Computed values

HSE06 gives a silicon–carbon divacancy (V_Si–V_C) in 4H-SiC (4H polytype, charge +1, spin 3/2, on the hexagonal site of C and the hexagonal site of Si, about C3v symmetry, nucleus: C with 4 Si at 1.88 to 1.89 Å, 2.91 Å from the atom with the most spin, mean of 6 alike) (remark: a state with opposed spins is lower; not HSE06's ground state) a smallest-magnitude principal component of the carbon-13 HFC tensor of 4.97 MHz, an intermediate-magnitude principal value of the ¹³C hyperfine tensor of 5.11 MHz, a principal ¹³C hyperfine coupling constant of largest magnitude of 9.90 MHz and a part of the ¹³C hyperfine constant a_iso due to core-electron spin polarization of -1.56 MHz.